| Formula | Case | Theory | Remark | Activation energy from the adsorbed state [eV] | Saddle-point energy relative to the separated reactants [eV] | Reverse barrier [eV] |
|---|---|---|---|---|---|---|
| clean GaN(0001) surface with gallium adatoms in a (2×2) arrangement | reaction N2H4(g) → NH2* + NH2* (dissociative adsorption; NH2 goes to the Ga rest atom and NH2 to the Ga adatom) at an adatom and the nearest rest atom (bare Ga and bare Ga), 1.05 nm² surface cell | rev-vdW-DF2//r²SCAN+rVV10 | r2SCAN+rVV10 missed its lab check on barriers | 1.09 | -0.54 | 2.93 |